At the LDA level, a neutral Ni-on-Pt antisite defect in Ca$_3$Pt$_2$Ni$_7$ (R$\bar{3}$m) (36-atom cell) shows a mean density of states in a window of roughly ±0.4 eV centred on E$_F$ of 1.115 states/eV per atom, an electron spin polarization in an energy window around E$_F$ of -4.09 % and a maximum atom-resolved spin moment of 0.122 μ_B.
At the TM level, C-site Ge in Ta$_4$ZnC$_2$P (P$\bar{6}$m2) (1 in 8) shows a mean density of states in a window of roughly ±0.4 eV centred on E$_F$ of 0.334 states/eV per atom.
According to PBEsol, N substituting for S (next to 2 Mo and 1 W) in a sheet of WMoS2Se2 (1 in 12) has a ΔE$_{sub}$ of 1.84 eV.
At the HSE06 level, ZnLaSn (I4/mmm) shows a calculated bandgap energy of 0.00 eV.
According to r2SCAN, a (110) slab of MnPt$_2$Al (P4/mmm) (12.1 Å film) (remark: not the ground state) has a net magnetic moment μ of 1.11 μB/atom.
According to LAK, the (010) surface of Mg3SeTe2 (Cc) (20.0 Å film) has an electron affinity χ of 2.86 eV.
According to PBEsol, a (001) slab of Y$_2$Al (Pnma) (4.7 Å film) has a surface energy per unit area of 1.32 J/m².
Experiment gives undoped Sc2Se3 (Fddd) a band gap of 2.13 eV. According to PBEsol, Se-site Te (site 1 of 2) in scandium(III) selenide (Fddd) (1 in 24) has a calculated largest spacing between adjacent energy levels near the Fermi level of 0.327 eV and a calculated energy gap between occupied and unoccupied states of 0.327 eV.
According to HSE06, K$_3$RbCd$_2$Cl$_4$Br$_4$ (Amm2) has an atomic volume of 32.9 A^3/atom.
According to HSE06, HfZrW$_4$ (F$\bar{4}$3m) has a mean density of states in a window of roughly ±0.4 eV centred on E$_F$ of 0.312 states/eV per atom, a shear modulus (VRH average) of 106.3 GPa, a VRH Young's modulus of 276.9 GPa, a C$_{11}$ of 354.6 GPa, a C$_{12}$ of 173.2 GPa and a C$_{44}$ of 118.2 GPa.
According to HSE06, a (11$\bar{2}$0) slab of SnGe$_4$S$_3$Te$_2$ (R3m) (4.0 Å film) has an ionization potential of 5.30 eV.
According to HSE06, S substituting for C (6-fold site) in Al6C3N2 (R-3m) (1 in 12) (remark: doubtful) has a net spin magnetisation per cell of 0.000 μ_B.